According to DFT-r2SCAN, Sc5CAs3 [P63/mcm, #193] has a ΔHf of -1.22 eV/atom. According to DFT-r2SCAN, Ba2Ag2NiO2S2 [I4/mmm, #139] has a ΔHf of -1.47 eV/atom. According to HSEsol, Cs2Pd2Se5 [Fmmm] has a magnetization M of 0.00 Bohr magnetons per atom. According to DFT-r2SCAN, TlCa2SbTe4 [Cmmm, #65] has a K0 of 38 GPa. At the DFT-r2SCAN level, K4Ag5O10 [P2/m, #10] shows a crystal density of 4.46 g/cm^3, an energy of cohesion of 3.06 eV/atom and a density of states at the Fermi energy of 0.335 per eV per atom. At the DFT-r2SCAN level, Na2CdIrO4 [C2/m, #12] shows a ΔHf of -1.32 eV/atom. At the r2SCAN+D4 level, SbBO2F2 [P4bm] shows a magnetization M of 0.00 Bohr magnetons per atom. According to DFT-r2SCAN, K2FeIO6 [P-3m1, #164] has a largest atomic magnetic moment of 3.87 μB, a magnetization of 0.00 T and an E(lowest non-FM order) − E(FM) of -82 meV per magnetic atom. According to DFT-r2SCAN, ThMnPdGe2 [I-4m2, #119] has a crystal density of 9.44 g/cm^3, an energy of cohesion of 4.93 eV/atom and a density of states at the Fermi energy of 0.405 per eV per atom. According to DFT-r2SCAN, Cs2TlAlH6 [Fm-3m] has an atomic volume of 17.2 Å3/atom. According to r2SCAN+rVV10, LiTlPo [Pnma] has a computed direct band gap of 1.35 eV. According to r2SCAN+U, La2NiGaO6 [P21/c] has an atomic volume of 11.7 Å3/atom. According to DD-r2SCANH with spin-orbit coupling, NaLa3ZnO6 [R-3c] has a DD-r2SCANH minimum direct gap minus fundamental gap of 0.02 eV. At the DFT-HSE06 level, Tl2BiInO4 [C2/c, #15] shows a computed direct band gap of 1.91 eV. According to r2SCAN+rVV10, CdVBr6 [C2, #5] (remark: the magnetic order is undecided) has a magnetization M of 0.12 Bohr magnetons per atom. According to r2SCAN+U, Co3SnO6 [R3] has a ΔHf of -1.36 eV/atom.